crystal & symmetry & system & method & result \\
\hline
MgPt2Al & P4/mmm & (110) surface, 4.1 Å film & DFT (PBEsol) & density of states within about 0.2 eV of the Fermi energy 0.453 states/eV per atom \\
Ge5Si2C & Pm & - & BEEF-vdW & density of states within about 0.4 eV of the Fermi energy 0.106 states/eV per atom \\
Sc3In5 & Cmmm & neutral In vacancy (site 2 of 3), 32-atom cell & r2SCAN meta-GGA & density of states within about 0.4 eV of the Fermi energy 0.613 states/eV per atom \\
GaAl$_7$N$_7$As & Pm & neutral nitrogen monovacancy (VN) (site 1 of 7), vs. pure elements, 32 atoms/cell & r2SCAN meta-GGA & formation energy 5.94 eV \\